First-principles data

We ran HSE06 on a film, in (100) orientation, of FeRh2Ge (film thickness ~8 Å, plane indexed on the ordered lattice) and found that its total magnetic moment per atom is 1.1 μB per atom.
We ran optB88-vdW on BaSrRu2O6 [Imm2] and found that its total magnetic moment per atom is 0.3 μB per atom.
When the (101) surface of FeIn2S4 [I-42m] (4.9 Å film) is calculated with LDA, the total magnetic moment per atom is 0.6 μB per atom.
We ran r2SCAN on a (100)-oriented surface of melilite-type Be2Pr2GeO7 (slab thickness = 3.8 Å) (remark: not the ground state) and found that its total magnetic moment per atom is 0.3 μB per atom.
When a (11-20)-oriented surface of BaScIrO6 [P312] (slab thickness = 8.0 Å) is calculated with PBEsol, the total magnetic moment per atom is 0.1 μB per atom.
We ran PBEsol on LaGd3Cd12 [P-6m2] and found that its total magnetic moment per atom is 1.4 μB per atom.
We ran r2SCAN on the (001) surface of Ni8ZnSi2 [Immm] (5.3 Å film) and found that its total magnetic moment per atom is 0.2 μB per atom.
We ran OFR2 on NbVFe2 [P4/mmm] and found that its total magnetic moment per atom is 0.2 μB per atom.
We ran vdW-DF-cx on the (010) surface of FeCoPt2 [Cm] (4.0 Å film) and found that its total magnetic moment per atom is 1.5 μB per atom.
We ran WC on a (0001)-oriented surface of VPd3 [P6_3/mmc] (slab thickness = 8.8 Å) and found that its total magnetic moment per atom is 0.2 μB per atom.
When the (010) surface of Fe3Si4 [C2/m] (7.2 Å film) is calculated with PBEsol, the total magnetic moment per atom is 0.4 μB per atom.
When a film, in (110) orientation, of LaNi3Zn2 (ca. 12 Å thick, in the ordered crystal's own setting, outermost Ni sites occupied by Co) is calculated with HSE06, the total magnetic moment per atom is 0.2 μB per atom.
When Mg5VO6 [C2/m] is calculated with LDA+U, the total magnetic moment per atom is 0.2 μB per atom.
We ran HSE06 on a (11-20)-oriented surface of CsFeGaF6 [P312] (slab thickness = 8.1 Å) and found that its total magnetic moment per atom is 0.4 μB per atom.
We ran HSE06 on a (110)-oriented surface of inverse Heusler Fe2CoAl (slab thickness = 9.9 Å) and found that its total magnetic moment per atom is 1.7 μB per atom.
We ran MS-B86bl on a two-dimensional (2D) nanosheet of MnCo2Se6 [C2/m] (number of layers: 1) and found that its total magnetic moment per atom is 0.3 μB per atom.